Computed values

formula	symmetry	theory	result
VNbS4	Cmmm	DFT-LDA	density of electronic states g(E) within roughly 0.2 eV on either side of the Fermi level 0.639 states/eV per atom
B6N5As	R32	rVV10	elastic stiffness c13 -0.54 GPa; elastic stiffness c33 31.57 GPa; elastic stiffness c44 1.13 GPa; Poisson's ratio (Hill) 0.252